First-principles data

According to r²SCAN+rVV10//rev-vdW-DF2, CH$_{3}$C* dissociation into CH$_{3}$* and C* on Rh(211) (remark: not checked against measurements; the slab's lower magnetic state isn't used) has a reaction energy (each species adsorbed separately) of -0.13 eV.
According to PBE0-D3(BJ), the gas-phase reaction InMe2(dmp) + NH3 → InMe2(NH2) + NMe2Pr (dmp: 3-dimethylaminopropyl) (remark: not checked against measurements) has a reaction enthalpy at 298 K of 21.7 kJ/mol and a reaction entropy at 298 K and 1 bar of 60 J/(mol K).